First-principles data

Cd3ZnS2Te2 (P3m1), at 6 GPa
functional: r²SCAN0
computed smallest direct gap: 1.970 eV